{"compound": "elementary step Al(CH3CH(CH2)CH3)2(Me-amd)* → Al(CH3CH(CH2)CH3)2* + Me-amd* on the mixed Al/Sc termination of Al3Sc(111)", "system": "Me-amd: N,N'-dimethylacetamidinate", "method": "r²SCAN+rVV10//rev-vdW-DF2", "remark": "the same calculation in rev-vdW-DF2 missed its lab check", "activation energy from the adsorbed reactant [eV]": 0.23, "transition-state energy relative to the gas-phase reactant [eV]": -1.38}
{"compound": "reaction Ru(cymene)* → Ru(cyclo[C(C(CH3)2)CHCHC(CH3)CHCH])* + H* on Ru(0001)", "system": "cymene: p-cymene", "method": "RPBE//rev-vdW-DF2", "activation energy from the adsorbed reactant [eV]": 1.35}
{"compound": "reaction Rh(MeCp)* → Rh* + (MeCp)* on Rh(111)", "method": "RPBE//rev-vdW-DF2", "remark": "DFT didn't follow the whole path", "activation energy from the adsorbed reactant [eV]": 1.64}
{"compound": "the reaction WO(C2H4)F3* → WOF3* + C2H4* on W(110)", "method": "optB88-vdW//rev-vdW-DF2", "remark": "the same calculation in rev-vdW-DF2 missed its lab check", "activation energy from the adsorbed reactant [eV]": 0.34}
{"compound": "loss of one Cl atom from adsorbed MoOCl to the surface, forming MoO* and Cl*, on Si-terminated MoSi2(112) in the tetragonal phase", "method": "RPBE//rev-vdW-DF2", "activation energy from the adsorbed reactant [eV]": 0.74}
{"compound": "the reaction cyclo[CH2CH2CHCHCH2CHCHCH]* → cyclo[CH2CHCHCHCH2CHCHCH]* + H* on Si-terminated PtSi(011) (axes b < a < c)", "method": "r²SCAN+rVV10//rev-vdW-DF2", "remark": "the same calculation in rev-vdW-DF2 missed its lab check; the surface itself rearranges", "activation energy from the adsorbed reactant [eV]": 0.92}
{"compound": "reaction CH* → C* + H* on Ni/Si-terminated NiSi(111) precovered with 7.8 Si per nm²", "system": "simulation cell of 1.16 nm² in the surface plane", "method": "r²SCAN+rVV10//rev-vdW-DF2", "remark": "the same calculation in rev-vdW-DF2 missed its lab check on clean surfaces' barriers; the surface itself rearranges", "activation energy from the adsorbed reactant [eV]": 2.02, "reverse activation barrier from the separately adsorbed products [eV]": 1.56}
{"compound": "the reaction SiCl2CH3* → SiClCH3* + Cl* on Si-terminated C49-TiSi2(021) (axes a < c < b)", "method": "RPBE//rev-vdW-DF2", "remark": "the saddle is mainly another motion than the bond's breaking", "activation energy from the adsorbed reactant [eV]": 0.55}
{"compound": "Mo(NH3)(CO)3* → Mo(NH2)(CO)3* + H* on the Mo/N-terminated β-Mo2N(001) surface", "method": "r²SCAN+rVV10//rev-vdW-DF2", "remark": "the same calculation in rev-vdW-DF2 missed its lab check", "activation energy from the adsorbed reactant [eV]": 1.47}
{"compound": "Ir(CH2CHCH2)(CO)* fragmentation step giving Ir(CO)* + CH2CHCH2* on an Ir(211) slab", "method": "rev-vdW-DF2", "remark": "this method missed its lab check", "activation energy from the adsorbed reactant [eV]": 0.12}
{"compound": "reaction ring-C6* → chain-C6* on Ru/Si-terminated CsCl-type RuSi(110)", "system": "chain-C6: a chain of bare carbon atoms, ring-C6: a ring of bare carbon atoms", "method": "RPBE//rev-vdW-DF2", "remark": "the surface itself rearranges", "activation energy from the adsorbed reactant [eV]": 1.50}
{"compound": "the reaction N(CH3)2* → CH3NCH2* + H* on Si-terminated Mo3Si(110)", "method": "rev-vdW-DF2", "remark": "this method missed its lab check", "activation energy from the adsorbed reactant [eV]": 0.94}
{"compound": "surface reaction CCHCC_ads → CHC_ads + C2_ads at the Al/Co-terminated (110) surface of CoAl", "method": "optB88-vdW//rev-vdW-DF2", "remark": "the same calculation in rev-vdW-DF2 missed its lab check", "activation energy from the adsorbed reactant [eV]": 1.22}
{"compound": "dissociation of adsorbed CH3C(CH)CH2 into adsorbed CH3C(CH)CH and H on the Al/Ir-terminated IrAl(110) surface", "method": "rev-vdW-DF2", "remark": "this method missed its lab check", "activation energy from the adsorbed reactant [eV]": 0.43}
{"compound": "Ti(CH3)Cl* → TiCl* + CH3* on Al-terminated Al3Ti(110)", "method": "rev-vdW-DF2", "remark": "this method missed its lab check", "activation energy from the adsorbed reactant [eV]": 0.89}
{"compound": "AlH3(N(CH3)3)* decomposition to AlH3* and N(CH3)3* over Mo(110)", "method": "r²SCAN+rVV10//rev-vdW-DF2", "remark": "the same calculation in rev-vdW-DF2 missed its lab check; the barrier may be too low, as DFT didn't follow the whole path; it probably has a faster way to split", "activation energy from the adsorbed reactant [eV]": 1.50, "transition-state energy relative to the gas-phase reactant [eV]": -2.45}
{"compound": "CHCCHCHC(ads) → CHCHC(ads) + CHC(ads) on ε-TaN(10-11) (N termination)", "method": "rev-vdW-DF2", "remark": "this method missed its lab check; the barrier may be far too high, as the path may not begin at the reactant's lowest pose", "activation energy from the adsorbed reactant [eV]": 1.23}
{"compound": "surface reaction SiHCl3_ad → SiCl3_ad + H_ad on Si-terminated CoSi2(111) in the presence of 9.0 coadsorbed Cl per nm²", "system": "simulation cell of 1.12 nm² in the surface plane", "method": "optB88-vdW//rev-vdW-DF2", "remark": "the same calculation in rev-vdW-DF2 missed its lab check on clean surfaces' barriers; the surface itself rearranges; the barrier may be too high, as the path starts above the reactants' lowest state; the layer rearranges into a higher form than its reference, and a lower one may exist; may include a further rebuilding of the surface", "activation energy from the adsorbed reactant [eV]": 2.73}
{"compound": "dissociation of TiCl4* into TiCl3* and Cl* on the Si-terminated TiSi(210) surface (lattice parameters b < c < a)", "method": "rev-vdW-DF2", "remark": "this method missed its lab check", "activation energy from the adsorbed reactant [eV]": 0.29, "transition-state energy relative to the gas-phase reactant [eV]": -2.12}
{"compound": "the reaction SiIOC(CH3)(CHC(CH3)(O))* → acac* + SiI* on Co/Si-terminated CoSi(100)", "system": "acac: acetylacetonate", "method": "rev-vdW-DF2", "remark": "this method missed its lab check; close to its periodic image, so may depend on the cell's size; the saddle has no imaginary mode on a rigid slab; the barrier may be too low, as DFT didn't follow the whole path", "activation energy from the adsorbed reactant [eV]": 0.92}
{"compound": "splitting of chemisorbed CH3C(CH)CH2 into adsorbed CH3C(C)CH2 and a hydrogen adatom on Al-terminated Al3Ta(110)", "method": "RPBE//rev-vdW-DF2", "activation energy from the adsorbed reactant [eV]": 0.95}
{"compound": "the reaction N(CH3)2* → CH3NCH2* + H* on Al/Rh-terminated RhAl(110)", "method": "RPBE//rev-vdW-DF2", "activation energy from the adsorbed reactant [eV]": 0.69}
{"compound": "reaction Al(Me-amd)I2* → Al(Me-amd)I* + I* on Al-terminated θ-CuAl2(001)", "system": "Me-amd: N,N'-dimethylacetamidinate", "method": "RPBE//rev-vdW-DF2", "activation energy from the adsorbed reactant [eV]": 0.04, "transition-state energy relative to the gas-phase reactant [eV]": -0.02}
{"compound": "acac-release step SiH2OC(CH3)(CHC(CH3)(O))* ⟶ acac* + SiH2* at the Co(0001) surface", "system": "acac: acetylacetonate", "method": "optB88-vdW//rev-vdW-DF2", "remark": "the same calculation in rev-vdW-DF2 missed its lab check; the saddle has no imaginary mode on a rigid slab; the barrier may be far too high, as the path may not begin at the reactant's lowest pose", "activation energy from the adsorbed reactant [eV]": 0.74}
{"compound": "loss of one H atom from adsorbed CH3C(CH3)OH to the Cu(111) surface, leaving CH3C(CH2)OH* and H*", "method": "optB88-vdW//rev-vdW-DF2", "remark": "the same calculation in rev-vdW-DF2 missed its lab check", "activation energy from the adsorbed reactant [eV]": 0.51}
{"compound": "the reaction Ta(N(CH3)2)3* → Ta(N(CH3)2)2* + N(CH3)2* on Si-terminated TaSi2(10-12)", "method": "r²SCAN+rVV10//rev-vdW-DF2", "remark": "the same calculation in rev-vdW-DF2 missed its lab check; the barrier may be too low, as DFT didn't follow the whole path", "activation energy from the adsorbed reactant [eV]": 0.57}
{"compound": "the reaction Mo(OH)* → Mo* + OH* on Si-terminated Mo5Si3(110)", "method": "optB88-vdW//rev-vdW-DF2", "remark": "the same calculation in rev-vdW-DF2 missed its lab check; an earlier saddle may be higher", "activation energy from the adsorbed reactant [eV]": 0.92}
{"compound": "reaction Rh(CH2CHCH2)(CH2CHCH)* → Rh(CH2CHCH2)* + CH2CHCH* on Si-terminated MnP-type RhSi(011) (axes b < a < c)", "method": "rev-vdW-DF2", "remark": "this method missed its lab check; the saddle has no imaginary mode on a rigid slab; the barrier may be too low, as DFT didn't follow the whole path", "activation energy from the adsorbed reactant [eV]": 0.55}
{"compound": "the reaction Ni(EtCp)2* → Ni(cyclo[C(CHCH3)CHCHCHCH])(EtCp)* + H* on Ni-terminated δ-Ni2Si(100) (axes b < a < c)", "method": "r²SCAN+rVV10//rev-vdW-DF2", "remark": "the same calculation in rev-vdW-DF2 missed its lab check", "activation energy from the adsorbed reactant [eV]": 0.62, "transition-state energy relative to the gas-phase reactant [eV]": -1.39}
{"compound": "loss of one H atom from adsorbed (CH3)3CNH to the surface, forming (CH3)3CN* and H*, on Si-terminated WSi2(112) in the tetragonal phase", "method": "RPBE//rev-vdW-DF2", "activation energy from the adsorbed reactant [eV]": 1.93}
{"compound": "dissociation of adsorbed TiH(NH2) into adsorbed Ti(NH2) and H on the N/Ti-terminated TiN(100) surface", "method": "r²SCAN+rVV10//rev-vdW-DF2", "remark": "the same calculation in rev-vdW-DF2 missed its lab check", "activation energy from the adsorbed reactant [eV]": 1.83}